First-principles data

Cd2Mg3S3Se2 in Imm2, +1.6% biaxial strain in the (010) plane by PET-MAD-S 1.6+D3(BJ) (machine-learned potential) -> energy relative to the unstrained cell 3.553 meV/atom, mean in-plane stress, positive in tension 1.437 GPa
tungsten(IV) selenide in #187, +3.6% shear strain between [11-20] and [1-100] by DD-RSH-CAM -> theoretical band gap 1.61 eV [observed: WSe2 (P63/mmc): band gap = 1.2 eV (n-type)]